| crystal | system | functional | remark | result |
|---|---|---|---|---|
| an O vacancy near the interface of amorphous SiO2 on amorphous InGaZnO4 (model 2) | 4.4 Å into the amorphous InGaZnO4 from interface 2, at a site bonded to 1 Ga + 1 In + 1 Zn, Fermi level at the VBM of amorphous InGaZnO4, against O2 molecules | r2SCAN meta-GGA | one site in one model; a nearby site is lower; a lower state of another sort isn't counted; not checked against measurements | formation energy, charge state +1 2.15 eV |
| F interstitial in amorphous In$_2$O$_3$ | fluoride site in the -1 state, F bound to 3 In (2.20, 2.23, 2.25 Å), E$_F$ at the CB edge, vs. ½F$_2$ | HSE06 (relaxed in HSE06) | a learned potential made the glass; not checked against measurements; one site in one model | formation energy of the defect in the -1 charge state -3.00 eV |
| MoCp(CO)2 adsorbed on Mo(321) | - | RPBE//rev-vdW-DF2 | the same calculation in rev-vdW-DF2 missed its lab check | ΔE$_f$ [Mo(s), CH$_4$(g), H$_2$O(g), H$_2$(g) reference] 7.62 eV |
| SiH$_3$SiH$_2$ adsorbate on Ru/Si-terminated RuSi(110) in the CsCl structure | - | r²SCAN+rVV10//rev-vdW-DF2 | the same calculation in rev-vdW-DF2 missed its lab check; a bond is so stretched that an adsorbate may be little more than its pieces; some starts fell apart, so it may be short-lived | formation energy w.r.t. SiH$_4$(g) + H$_2$(g) -2.55 eV |
| Al(CH$_3$)$_2$/Ni(111) adsorption system | - | rev-vdW-DF2 | this method missed its lab check; some starts fell apart, so it may be short-lived | formation energy E$_f$ with respect to solid aluminum and gaseous CH$_4$ and H$_2$ -0.20 eV |
| atomic O on CO-precovered Ru(0001) (3.9 CO/nm²) | 1.02 nm² surface supercell | r²SCAN+rVV10//rev-vdW-DF2 | the same calculation in rev-vdW-DF2 missed its lab check on clean surfaces | formation energy w.r.t. H$_2$O(g) + H$_2$(g) -0.60 eV; coverage-induced change in adsorption energy from the clean surface (positive if weaker) 0.12 eV |
| nitrogen incorporated in place of oxygen in an amorphous oxide of In, Ga and Zn in the atomic ratio 1:4:1 | O site with bonds to Ga (1.83, 1.87 Å) and In (2.25 Å) before defect formation, ε$_F$ at the CBM, μ = ½E(N$_2$) and ½E(O$_2$) | DD-PBE0 | a learned potential made the glass; not checked against measurements, and a related check on crystals missed; a single hole may be bound too weakly; one site in one model | formation energy of the defect in the 0 charge state 4.60 eV |
| NbBr2 adsorbed on Si-terminated NbSi2(10-12) | - | optB88-vdW//rev-vdW-DF2 | the same calculation in rev-vdW-DF2 missed its lab check; the surface itself rearranges | formation energy E$_f$ with respect to solid niobium and gaseous HBr and H$_2$ -3.63 eV |